Task: estimate the hybrid DFT (HSE06) result for cuprostibite (dicopper antimonide) (remark: not checked against measurements).
Answer: product of bulk resistivity and electron mean free path for current along a, with constant mean free path 10.7 ×10⁻¹⁶ Ω m², c-axis ρ₀λ figure of merit in the constant-mean-free-path approximation 15.0 ×10⁻¹⁶ Ω m² and product of bulk resistivity and electron mean free path, averaged over current directions, with constant mean free path 11.8 ×10⁻¹⁶ Ω m²

Q: What does r2SCAN+rVV10 give for an N atom (in C9H24HfN3; bonded to 2 C and Hf; one of 2 alike) of the adsorbed product of the step N-H* + Hf(NEtMe)4 → N-Hf(NEtMe)3* + HNEtMe on (101)-oriented α-cristobalite SiO2 with 4.9 × 10¹⁴ surface NH2 groups/cm² (coverage 0.61 per nm²) (remark: one of several forms of this termination; the surface is metastable, as it has a lower form; the product may have lower forms)?
A: The smallest bond length d(N–C) is 1.44 Å, the longest N-C bond distance is 1.45 Å, the N-Hf bond distance is 2.04 Å and the height h above the top non-H atom of the adsorbate-free slab is 3.0 Å.

Q: What does DFT (r2SCAN) give for an O atom (bonded to 1 In and 3 Zn; 2.79 Å from the defect) at interstitial H (charge -1; as H on metal; nearest metals In at 1.7 Å, In at 2.4 Å, In at 3.1 Å, Zn at 3.3 Å and Zn at 3.6 Å) in non-crystalline In–Ga–Zn oxide with [In]:[Ga]:[Zn] = 4:2:3 (remark: not checked against measurements; a learned potential made the glass; usually not the lowest form at this charge; without the cell's charged background, about 0.2 eV higher per unit of positive charge; with the core hole its sign may differ)?
A: The initial-state ΔBE(O 1s) vs. the O mean in the defect-free film is -0.32 eV and the initial-state ΔBE(O 1s) vs. the same atom without the defect is -0.46 eV.

Q: What does HSE06-D3//r2SCAN+rVV10 give for RuCpEt(CO)2 adsorbed on hydroxylated anatase TiO2(001), with 4.7 terminal OH per nm² (coverage 0.78 per nm², intact) (remark: not checked against measurements; the real surface's reconstruction is left out)?
A: The adsorption energy, defined as E(adsorbate/surface) − E(surface) − E(free adsorbate) is -0.98 eV.

Q: What does PBEsol on HSE06 geometries give for a complex of a Cu-for-Zn substitution and the Zn vacancy in wurtzite zinc monoxide (charge -1, spin 1, about Cs symmetry, nucleus: Zn with 4 O at 1.95 to 2.03 Å, 3.22 Å from the atom with the most spin, mean of 2 alike)?
A: The zinc-67 nuclear quadrupole coupling constant (NQCC) is 8.60 MHz and the local spin population from Voronoi analysis is 0.008 electrons.

Q: What does detailed balance with unit sticking on r2SCAN+rVV10//rev-vdW-DF2 give for C6H6 adsorbed on Mo(111) (remark: the same calculation in rev-vdW-DF2 missed its lab check on binding energies)?
A: The log10 k_des (s⁻¹) at 200 °C is -8.1, the log10 k_des (s⁻¹) at 300 °C is -3.8 and the log10 k_des (s⁻¹) at 400 °C is -0.8.

Q: What does RPBE//rev-vdW-DF2 give for CpH on the Si/Ti-terminated Ti5Si3(0001) surface (remark: the same calculation in rev-vdW-DF2 missed its lab check; its magnetic state may differ from rev-vdW-DF2's; the program warned about an electronic state)?
A: The energy of adsorption (negative = exothermic) is -0.77 eV and the formation energy (reference species: CH4(g), H2(g)) is 5.73 eV.

Task: estimate the RPBE//r2SCAN+rVV10 result for the reaction Zr* + F* + C2H6(g) → Zr(C2H5)* + HF(g) at a top Zr atom (originally bonded to 6 F) on (100) surface of β-ZrF4 (1.54 nm² cell) (remark: not checked against measurements).
Answer: reaction energy ΔE for taking up the ligand 2.57 eV

Q: What does ωB97M-V//r2SCAN+rVV10 give for H2O on Si(100)-(2×1) bearing an OH–H pair on every dimer in the same-side (non-alternating) arrangement along the row (coverage 0.85 per nm², intact) (remark: not checked against measurements)?
A: The adsorption energy, defined as E(adsorbate/surface) − E(surface) − E(free adsorbate) is -0.63 eV.

Q: What does PBE0-D3(BJ)//ωB97X-D3(BJ) give for the loss of H⁻ from NH2F on gas-phase electron attachment to leave neutral NHF (remark: not checked against measurements)?
A: The thermodynamic threshold (T = 0 K) is 3.07 eV.

Task: estimate the ωB97M-V//ωB97X-D3(BJ) result for the gas-phase dissociation TiCl(NMe2)2⁻ → TiCl(NMe2)⁻ + NMe2 (remark: not checked against measurements; a ground state's spin is unsure).
Answer: E_diss at 0 K 3.30 eV

Task: estimate the rev-vdW-DF2 result for the reaction Ru(cymene)(tmm)* → Ru(tmm)* + cymene* on Ru(0001) (cymene: p-cymene, tmm: trimethylenemethane) (remark: this method puts whole depositions too far uphill).
Answer: reaction energy E_rxn, non-interacting separate adsorbates -2.96 eV

Q: What does transition-state theory on optB88-vdW//r2SCAN+rVV10 (no better than guessing on published processes) give for the initial uptake of MoCl5 after the inhibitor 1-hexyne (100 Pa; a layer with a one-molecule gap in each cell wherever it stays) on clean Mo(110) vs. a-Si3N4, σ(NH2) = 4.3 nm⁻², σ(NH) = 4.3 nm⁻² (precursor at 10 Pa) (remark: r2SCAN+rVV10 missed its lab check on sticking probabilities; first steps on ideal surfaces, not a film's selectivity; one patch of a glass that a learned potential made; the limits are for a further step that takes 1 s or no time; the slab has a lower form; this approach missed its lab check on selectivity; uptake on Mo(110) is rough; uptake on Si3N4 may be too high)?
A: The lower limit of log_10[R_uptake(Mo(110))/R_uptake(Si3N4)] at 250 °C is -2.3, the lower limit of log_10[R_uptake(Mo(110))/R_uptake(Si3N4)] at 400 °C is -5.8, the lower limit of log_10[R_uptake(Mo(110))/R_uptake(Si3N4)] at 550 °C is -7.6, the upper estimate of log10 of the uptake rate on Mo(110) relative to Si3N4 at 250 °C is -0.4, the upper estimate of log10 of the uptake rate on Mo(110) relative to Si3N4 at 400 °C is -1.2 and the upper estimate of log10 of the uptake rate on Mo(110) relative to Si3N4 at 550 °C is -1.4.

Task: estimate the r2SCAN on HSE06 geometries result for a vacancy of In in InGaZnO4 (P2/m) (Ga and Zn ordered in rows, charge 0, spin 1/2, on the In site with 6 O at a mean 2.19 Å, about C1 symmetry, nucleus: In with 6 O at 2.08 to 2.39 Å, 3.13 Å from the atom with the most spin) (remark: the state is in doubt).
Answer: ¹¹⁵In nuclear quadrupole coupling constant 195 MHz and local spin population from Voronoi analysis -0.001 electrons

Task: estimate the r2SCAN+rVV10 result for substitutional C on one S site with an adjacent S vacancy on the opposite side of free-standing monolayer 2H-MoS2 (remark: not checked against measurements).
Answer: E_bind for neutral pair from neutral constituents (isolated defects minus complex) 1.29 eV

Task: estimate the transition-state theory on r2SCAN+rVV10 result for an isolated W adatom on W(110) biaxially stretched by 3% (remark: not checked against measurements).
Answer: hopping rate per path in the easiest direction at 25 °C 1.3e-05 s⁻¹, hopping rate per path in the easiest direction at 100 °C 0.035 s⁻¹, hopping rate per path in the easiest direction at 250 °C 290 s⁻¹ and hopping rate per path in the easiest direction at 400 °C 42000 s⁻¹

Q: What does DFT (r2SCAN) give for a Ca-for-Hf substitution in monoclinic hafnium(IV) oxide (charge -2)?
A: The on-site IFC of Ca (softest axis) is 12.7 eV/Å², the intermediate principal value of the onsite force-constant tensor Φii of the calcium atom is 15.1 eV/Å² and the on-site spring constant k_max of calcium in the direction of greatest stiffness is 16.3 eV/Å².

Task: estimate the r2SCAN+rVV10 result for single Cu atom on freestanding pristine monolayer HfS2 in the 1T phase (remark: this method missed its lab check).
Answer: binding energy at the most stable site, relative to the free atom (positive = bound) 2.89 eV and formation energy at the most stable site, referenced to bulk Cu 1.24 eV

Task: estimate the transition-state theory on rev-vdW-DF2//r2SCAN+rVV10 result for the reaction HfCl4 → HfCl3* + Cl* at a full inhibitor layer of iodoethane (bound by EtI → C2H5* + I*; 2.7 per nm²), less one molecule per cell, on clean (111) facet of Cu (1.48 nm² cell, gas at 10 Pa) (remark: not checked against measurements; the product can fall back, so it assumes a further step that takes 1 s; with estimated vibrations).
Answer: log10 of the net rate per site in s⁻¹ at 150 °C, for this reaction in the absence of competing ones -3.8, log10 of the net rate per site in s⁻¹ at 250 °C, for this reaction in the absence of competing ones -5.4 and log10 of the net rate per site in s⁻¹ at 350 °C, for this reaction in the absence of competing ones -6.5

Task: estimate the ωB97X-D3(BJ) result for the gas-phase IrCl(CO)3 + H2 → IrH2Cl(CO)3 oxidative addition transition state (singlet path).
Answer: imaginary frequency ν‡ (absolute value) 217 1/cm and Hirshfeld group charge Q of the atoms originating from the first reactant -0.07 e

Task: estimate the ωB97X-D3(BJ) result for gaseous Mo(NCMe)2 (name: bis(acetonitrile)molybdenum).
Answer: Mo partial atomic charge (Hirshfeld) -0.28 e, Hirshfeld charge on each acetonitrile ligand 0.14 e, Hirshfeld Nα − Nβ for the Mo atom 3.58 and Hirshfeld spin population on each acetonitrile ligand 0.21

Task: estimate the ωB97M-V//r2SCAN+rVV10 result for AlEt3 adsorbed on bare β-Ga2O3(010) (coverage 0.73 per nm², intact) (remark: not checked against measurements; partly dissociated, with a bond stretched by over 18%; counts from the monomer, though the vapour can be largely dimers; the surface is metastable, as it has a lower form; at best metastable, as a reacted form is lower in r2SCAN+rVV10).
Answer: adsorption energy, defined as E(adsorbate/surface) − E(surface) − E(free adsorbate) -3.35 eV

Task: estimate the ωB97X-D3(BJ) result for the transition state of the gas-phase ligand exchange NbBr5 + Al(CH3)3 → Nb(CH3)Br4 + Al(CH3)2Br (singlet path, step 2 of 2).
Answer: niobium–bromine distance for the bond that the reaction cleaves 2.89 Å, Mayer bond index of the Nb-Br bond that the reaction cleaves 0.45, aluminum–carbon distance for the bond that the reaction cleaves 2.90 Å, Mayer bond index of the Al-C bond that the reaction cleaves 0.11, r(Nb–C) for the bond made in the reaction 2.20 Å and Mayer bond order (MBO) of the Nb–C bond created during the reaction 1.07

Task: estimate the ωB97M-V//r2SCAN+rVV10 result for Mo(C6H6)2 adsorbed on hydroxylated monoclinic ZrO2(-111) with 4.5 bridging OH nm⁻² (1.33 nm² cell) (remark: not checked against measurements; a structure isn't fully relaxed).
Answer: ΔE_ads for the molecularly adsorbed state (negative = stable) -0.99 eV